The band of the bend of PH bonded to Ga, In and P (the higher in wavenumber of 2 such; one mode per cell) at the reacting site before the step Zn(CH3)2(g) + H* → ZnCH3* + CH4(g) (at a surface P atom; with one H on each dimer) on In$_{0.5}$Ga$_{0.5}$P(001)-(2×2) surface covered by H (cell area 1.3 nm²) was studied in DFT (PBEsol) (remark: not checked against measurements), where its infrared band strength per cell for out-of-plane polarisation equals 0.1 km/mol.
Within r2SCAN+rVV10, the band of the symmetric Si-Cl stretch of Cl bonded to Si (mixed with the skeletal bend at Si bonded to two Cl, O and Si; Si-Si stretch of Si bonded to three Cl and Si; the lower in wavenumber of 2 such; one mode per cell) at the reacting site after the step O-H* + Si2Cl6 → O-Si(SiCl3)Cl2* + HCl (SiCl3 = trichlorosilyl) on a-SiO$_2$ (4.1 OH/nm²) (cell area 1.5 nm²) (remark: not checked against measurements; one small patch, and a learned potential made the glass; the product may have lower forms; less sure, as it couples to atoms that were held) is found to have an infrared band strength per cell for out-of-plane polarisation of 4.0 km/mol.
Within DFT (PBEsol), the band of the N-H stretch of weakly hydrogen-bonded NH bonded to two Si (the higher in wavenumber of 2 such; one mode per cell) at the reacting site before the step N-HfCl3* + NH3 → N-HfCl2(NH2)* + HCl (earlier: HfCl4 binds at N-H and loses Cl as HCl) on β-Si$_3$N$_4$(0001) covered with NH$_2$ (6.0 nm⁻²) and NH (6.0 nm⁻²) (cell area 1.5 nm²) (remark: not checked against measurements) is found to have an infrared band strength per cell for out-of-plane polarisation of 15 km/mol.
The band of the symmetric Mo-C stretch of CH bonded to two C and Mo (mixed with the symmetric Mo-C stretch of CH bonded to two C and two Mo; one mode per cell) at the reacting site after the step C5H5* → C5H4* + H* (earlier: Cp is adsorbed alone) on clean Mo(110) (cell area 1.1 nm²) was studied in DFT (PBEsol) (remark: not checked against measurements; the product may have lower forms), where its infrared band strength per cell for out-of-plane polarisation equals 1.2 km/mol.
Within DFT (PBEsol), the band of the rock of CH3 bonded to Si (mixed with the bend of OH bonded to two Al; the highest in wavenumber of 3 such; 3 modes per cell) at the reacting site before the step O-SiMe3* + TiCl4 → O-TiCl3* + SiMe3Cl (earlier: SiMe3(NMe2) binds at O-H and loses NMe2 as HNMe2) on hydroxylated α-Al2O3(0001), with 15.3 bridging OH per nm² (1.4 nm² cell) (remark: not checked against measurements) is found to have an infrared band strength per cell for out-of-plane polarisation of 14 km/mol.
Within rev-vdW-DF2, the band of the umbrella of CH3 bonded to Ru and Si (2 modes per cell) at the reacting site after the step SiHMe3 → SiMe3* + H* on bare Ru(0001) (1.0 nm² cell) (remark: not checked against measurements; the product may have lower forms) is found to have an infrared band strength per cell for out-of-plane polarisation of 1.7 km/mol.
The band of the wag of BH2 bonded to B (mixed with the wag of H bonded to two B; torsion of BH2 bonded to B; one mode per cell) at the reacting site after the step Si-H* + B2H6 → Si-B2H5* + H2 on hydrogen-terminated silicon (100)-(2×1) with one hydrogen atom at each end of every dimer (cell area 1.2 nm²) was studied in DFT (PBEsol) (remark: not checked against measurements; the product may have lower forms), where its infrared band strength per cell for out-of-plane polarisation equals 0.7 km/mol.
Within DFT (PBEsol), the band of the antisymmetric Ga-N stretch of N bonded to three Ga and Si (mixed with the Ga-N stretch of N bonded to two C and Ga; the lower in wavenumber of 2 such; one mode per cell) at the reacting site after the step SiMe3(NMe2) → SiMe3* + NMe2* on bare GaN(10-10) (1.0 nm² cell) (remark: not checked against measurements; the product may have lower forms) is found to have an infrared band strength per cell for out-of-plane polarisation of 1.3 km/mol.